Computed values

Task: estimate the B2GP-PLYP-D3(BJ)//ωB97X-D3(BJ) result for the gas-phase dissociative electron attachment e⁻ + Sn(iPr) → Sn + iPr⁻ (remark: not checked against measurements; an atom's spin-orbit lowering may be too small).
Answer: 0 K thermochemical limit for the reaction 2.23 eV

Task: estimate the r2SCAN-D4//ωB97X-D3(BJ) result for the gas-phase dissociative electron attachment e⁻ + CH2NH2 → CH2=NH + H⁻ (parent molecule: aminomethyl radical) (remark: not checked against measurements).
Answer: 0 K thermochemical limit for the reaction 1.12 eV

Task: estimate the PBE0-D3(BJ)//ωB97X-D3(BJ) result for the gas-phase ion-pair formation e⁻ + Rh(acac)(C4H6) → Rh(C4H6)⁺ + acac⁻ + e⁻ (acac: acetylacetonato, ligand: butadiene) (remark: not checked against measurements).
Answer: 0 K thermochemical limit for the reaction 7.80 eV

Q: What does CCSD(T)//ωB97X-D3(BJ) give for the gas-phase EI fragmentation SnClI3 + e⁻ → [SnClI2]⁺ + I + 2e⁻ (remark: not checked against measurements)?
A: The 0 K thermochemical limit for the reaction is 10.21 eV.

Task: estimate the r2SCAN-D4//ωB97X-D3(BJ) result for dissociative electron capture by gaseous InFCl2 to give InCl2⁻ and atomic fluorine (remark: not checked against measurements).
Answer: 0 K thermochemical limit for the reaction 1.21 eV

Task: estimate the r2SCAN-D4//ωB97X-D3(BJ) result for the gas-phase dissociative ionization e⁻ + Zr(OtBu) → Zr + OtBu⁺ (rearranged) + 2 e⁻ (remark: not checked against measurements; an atom's spin-orbit lowering may be too small).
Answer: 0 K thermochemical limit for the reaction 10.78 eV

Task: estimate the ωB97M-V//ωB97X-D3(BJ) result for the gas-phase dissociative electron attachment e⁻ + ZnEt(nBu) → Zn(nBu)⁻ + C2H5 (remark: not checked against measurements).
Answer: 0 K thermochemical limit for the reaction 2.06 eV

Q: What does CCSD(T)//ωB97X-D3(BJ) give for the gas-phase EI fragmentation AlCl2(NH3) + e⁻ → [AlCl(NH3)]⁺ + Cl + 2e⁻ (remark: not checked against measurements)?
A: The 0 K thermochemical limit for the reaction is 10.97 eV.

Task: estimate the r2SCAN-D4//ωB97X-D3(BJ) result for the electron-induced dipolar dissociation of gaseous SiH2(NH2)2 into SiH2(NH2)⁺ and NH2⁻ (remark: not checked against measurements).
Answer: 0 K thermochemical limit for the reaction 10.56 eV

Task: estimate the r2SCAN-D4//ωB97X-D3(BJ) result for the gas-phase dissociative electron attachment e⁻ + SiF3(OPh) → SiF3 + OPh⁻ (remark: not checked against measurements).
Answer: 0 K thermochemical limit for the reaction 2.11 eV

Task: estimate the r2SCAN-D4//ωB97X-D3(BJ) result for the gas-phase dissociative electron attachment e⁻ + MgCp(NCO) → Mg(NCO) + Cp⁻ (remark: not checked against measurements).
Answer: 0 K thermochemical limit for the reaction 1.76 eV

Task: estimate the PBE0-D3(BJ)//ωB97X-D3(BJ) result for the gas-phase dissociative electron attachment e⁻ + ClCN → CCl⁻ + N (parent molecule: cyanogen chloride) (remark: not checked against measurements).
Answer: 0 K thermochemical limit for the reaction 6.61 eV

Q: What does B2GP-PLYP-D3(BJ)//ωB97X-D3(BJ) give for the gas-phase dissociative electron attachment e⁻ + Rh(hfac)(CO) → Rh(CO) + hfac⁻ (hfac: hexafluoroacetylacetonato) (remark: not checked against measurements)?
A: The 0 K thermochemical limit for the reaction is -0.39 eV.

Task: estimate the CCSD(T)//ωB97X-D3(BJ) result for the gas-phase ion-pair formation e⁻ + HfCpBr → HfBr⁺ + Cp⁻ + e⁻ (remark: not checked against measurements; a ground state's spin is unsure).
Answer: 0 K thermochemical limit for the reaction 9.84 eV

Task: estimate the ωB97M-V//ωB97X-D3(BJ) result for the gas-phase dissociative electron attachment e⁻ + InHMe → InMe + H⁻ (remark: not checked against measurements).
Answer: 0 K thermochemical limit for the reaction 0.65 eV

Task: estimate the r2SCAN-D4//ωB97X-D3(BJ) result for the gas-phase ion-pair formation e⁻ + n-C3F7OCF=CF2 → CF2OCFCF2⁺ + C2F5⁻ + e⁻ (parent molecule: perfluoro(propyl vinyl ether)) (remark: not checked against measurements).
Answer: 0 K thermochemical limit for the reaction 9.85 eV

Q: What does CCSD(T)//ωB97X-D3(BJ) give for the gas-phase ion-pair formation e⁻ + PtHMe3 → PtHMe2⁺ + CH3⁻ + e⁻ (remark: not checked against measurements)?
A: The 0 K thermochemical limit for the reaction is 8.67 eV.

Task: estimate the B2GP-PLYP-D3(BJ)//ωB97X-D3(BJ) result for the gas-phase electron-impact dissociative ionization Pd(OAc)2 + e⁻ → OAc⁺ (rearranged) + Pd(OAc) + 2e⁻ (remark: not checked against measurements).
Answer: 0 K thermochemical limit for the reaction 11.06 eV

Task: estimate the PBE0-D3(BJ)//ωB97X-D3(BJ) result for the process e⁻ + ZrF2(NH2) → ZrF2 + NH2⁻ (dissociative attachment, gas phase) (remark: not checked against measurements; a ground state's spin is unsure).
Answer: 0 K thermochemical limit for the reaction 3.97 eV

Task: estimate the CCSD(T)//ωB97X-D3(BJ) result for the gas-phase EI fragmentation GeH2F2 + e⁻ → [GeHF2]⁺ + H + 2e⁻ (remark: not checked against measurements).
Answer: 0 K thermochemical limit for the reaction 12.54 eV

Q: What does PBE0-D3(BJ)//ωB97X-D3(BJ) give for the gas-phase dissociative ionization e⁻ + MoCl2I → MoClI⁺ + Cl + 2 e⁻ (remark: not checked against measurements)?
A: The 0 K thermochemical limit for the reaction is 12.26 eV.

Task: estimate the ωB97M-V//ωB97X-D3(BJ) result for the gas-phase dissociative electron attachment e⁻ + Si(NH2)(NMe2)3 → Si(NMe2)3 + NH2⁻ (remark: not checked against measurements).
Answer: 0 K thermochemical limit for the reaction 4.16 eV

Q: What does CCSD(T)//ωB97X-D3(BJ) give for the gas-phase dissociative ionization e⁻ + Zn(SMe) → Zn + SMe⁺ + 2 e⁻ (remark: not checked against measurements)?
A: The 0 K thermochemical limit for the reaction is 10.17 eV.

Q: What does CCSD(T)//ωB97X-D3(BJ) give for the gas-phase ion-pair formation e⁻ + TiEtCl → TiCl⁻ + C2H5⁺ + e⁻ (remark: not checked against measurements)?
A: The 0 K thermochemical limit for the reaction is 9.50 eV.